{"formula": "amorphous SiO₂ with a methylated surface, used as a model of SiOCH, having 2.8 Si-CH₃ and 1.4 OH per square nanometer", "case": "GeH4 adsorbed, surface cell area 1.45 nm²", "xc": "transition-state theory on ωB97M-V//r2SCAN+rVV10", "remark": "not checked against measurements; one patch of a glass that a learned potential made; the slab may have a lower form", "activation energy of non-dissociative desorption at 250 °C (Arrhenius) [eV]": 0.22, "log10 of the rate constant for non-dissociative desorption in s⁻¹ at 150 °C": 11.2, "log10 of the rate constant for non-dissociative desorption in s⁻¹ at 250 °C": 11.7, "log10 of the rate constant for non-dissociative desorption in s⁻¹ at 350 °C": 12.0, "log10 of the rate constant for non-dissociative desorption in s⁻¹ at 450 °C": 12.2}
{"formula": "amorphous Al₂O₃ with 7.2 OH/nm²", "case": "tricarbonyl(cycloheptatriene)molybdenum adsorbed on a full inhibitor layer of acetic acid (bound by AcOH + OH* → C2H3O2* + H2O; 5.4 per nm²), less one molecule per cell,, surface cell area 1.11 nm²", "xc": "transition-state theory on r2SCAN+rVV10", "remark": "not checked against measurements; one patch of a glass that a learned potential made; the reference layer relaxed to a lower form; the slab has a lower form; with estimated vibrations", "activation energy of non-dissociative desorption at 250 °C (Arrhenius) [eV]": 0.76, "log10 of the pre-exponential for desorption of the adsorbed molecule without reaction, in s⁻¹, at 250 °C": 17.9, "log10 of the rate constant for non-dissociative desorption in s⁻¹ at 150 °C": 8.9, "log10 of the rate constant for non-dissociative desorption in s⁻¹ at 250 °C": 10.6, "log10 of the rate constant for non-dissociative desorption in s⁻¹ at 350 °C": 11.8}
{"formula": "amorphous Si3N4 with 4.3 NH2 and 4.3 NH per nm², carrying the product of Mo(CO)6 → Mo(CO)5* + CO", "case": "H2 adsorbed, surface cell area 1.16 nm²", "xc": "transition-state theory on optB88-vdW//r2SCAN+rVV10", "remark": "not checked against measurements; one patch of a glass that a learned potential made; the slab has a lower form", "activation energy of non-dissociative desorption at 250 °C (Arrhenius) [eV]": 0.04, "log10 of the rate constant for non-dissociative desorption in s⁻¹ at 150 °C": 12.3, "log10 of the rate constant for non-dissociative desorption in s⁻¹ at 250 °C": 12.4, "log10 of the rate constant for non-dissociative desorption in s⁻¹ at 350 °C": 12.5, "log10 of the rate constant for non-dissociative desorption in s⁻¹ at 450 °C": 12.5}
{"formula": "clean TiN(100)", "case": "bis(ethylcyclopentadienyl)ruthenium adsorbed on a full inhibitor layer of dichlorodimethylsilane (bound by SiMe2Cl2 → SiC2H6Cl* + Cl*; 1.7 per nm²), less one molecule per cell,, surface cell area 1.78 nm²", "xc": "transition-state theory on optB88-vdW//r2SCAN+rVV10", "remark": "not checked against measurements; with estimated vibrations", "activation energy of non-dissociative desorption at 250 °C (Arrhenius) [eV]": 1.39, "log10 of the rate constant for non-dissociative desorption in s⁻¹ at 150 °C": 1.7, "log10 of the rate constant for non-dissociative desorption in s⁻¹ at 250 °C": 4.8, "log10 of the rate constant for non-dissociative desorption in s⁻¹ at 350 °C": 7.0}
{"formula": "clean Mo(110) surface", "case": "1,3-diisopropylimidazol-2-ylidene adsorbed, surface cell area 1.12 nm²", "xc": "transition-state theory on rev-vdW-DF2//r2SCAN+rVV10", "remark": "this method missed its lab check on desorption", "activation energy of non-dissociative desorption at 250 °C (Arrhenius) [eV]": 3.54, "log10 of the rate constant for non-dissociative desorption in s⁻¹ at 150 °C": -22.8, "log10 of the rate constant for non-dissociative desorption in s⁻¹ at 250 °C": -14.7, "log10 of the rate constant for non-dissociative desorption in s⁻¹ at 350 °C": -9.2, "log10 of the rate constant for non-dissociative desorption in s⁻¹ at 450 °C": -5.3}
{"formula": "clean W(110) surface", "case": "MoF6 adsorbed on a full inhibitor layer of pyridine (bound by pyridine → C5H4N* + ½ H2; 4.7 per nm²), surface cell area 1.48 nm²", "xc": "transition-state theory on optB88-vdW//r2SCAN+rVV10", "remark": "not checked against measurements; each molecule is taken to wait as the bound ion; the adsorbed precursor is ionized, so this holds only at about one per cell; with estimated vibrations", "activation energy of non-dissociative desorption at 400 °C (Arrhenius) [eV]": 1.88, "log10 of the rate constant for non-dissociative desorption in s⁻¹ at 250 °C": -2.8, "log10 of the rate constant for non-dissociative desorption in s⁻¹ at 400 °C": 1.2, "log10 of the rate constant for non-dissociative desorption in s⁻¹ at 550 °C": 3.8}
{"formula": "clean Ru(101̄0) surface", "case": "butanethiol adsorbed, surface cell area 0.92 nm²", "xc": "transition-state theory on r2SCAN+rVV10", "remark": "r2SCAN+rVV10's magnetism here may be an artefact", "activation energy of non-dissociative desorption at 250 °C (Arrhenius) [eV]": 2.25, "log10 of the pre-exponential for desorption of the adsorbed molecule without reaction, in s⁻¹, at 250 °C": 18.4, "log10 of the rate constant for non-dissociative desorption in s⁻¹ at 150 °C": -8.5, "log10 of the rate constant for non-dissociative desorption in s⁻¹ at 250 °C": -3.3, "log10 of the rate constant for non-dissociative desorption in s⁻¹ at 350 °C": 0.1, "log10 of the rate constant for non-dissociative desorption in s⁻¹ at 450 °C": 2.6}
{"formula": "amorphous HfO₂ with 6.7 OH/nm²", "case": "tetrakis(tert-butoxo)hafnium adsorbed on a full inhibitor layer of butanethiol (bound by BuSH + OH* → C4H9S* + H2O; 3.3 per nm²), surface cell area 1.19 nm²", "xc": "transition-state theory on r2SCAN+rVV10", "remark": "not checked against measurements; crowded by its periodic images; one patch of a glass that a learned potential made; with estimated vibrations", "activation energy of non-dissociative desorption at 250 °C (Arrhenius) [eV]": 0.94, "log10 of the pre-exponential for desorption of the adsorbed molecule without reaction, in s⁻¹, at 250 °C": 20.8, "log10 of the rate constant for non-dissociative desorption in s⁻¹ at 150 °C": 9.6, "log10 of the rate constant for non-dissociative desorption in s⁻¹ at 250 °C": 11.7}